Computed values

formula; symmetry; functional; computed smallest direct gap [eV]
Ge5S3Se2; Imm2; PBE; 0.808